With DD-PBE0, we obtain for nitrogen substituting for oxygen in amorphous InGaZnO₄ with a low density of 4.75 g/cm³ (where the host O had one 1.84 Å bond to Ga and two bonds to In of 2.04 and 2.11 Å) (remark: a learned potential made the glass; not checked against measurements, and a related check on crystals missed; one site in one model) a charge-state transition level (+/-) under the CBM of 1.82 eV and a charge-state transition level (+/-) referenced to the VBM of 2.26 eV.